RbCsSiBrI5 in Imm2, No. 44, +2.4% (001) biaxial strain by r²SCAN -> conduction-band effective mass 0.35 m_0
φ-In2Ag in I4/mcm, No. 140, +0.8% (001) biaxial strain by r²SCAN (remark: doubtful: the k-mesh, or the interpolation on it, may be too coarse) -> electronic density of states near the Fermi level (within about 0.2 eV) 0.389 states/eV per atom, strain energy per atom 1.068 meV/atom, mean biaxial stress (tension positive) 0.613 GPa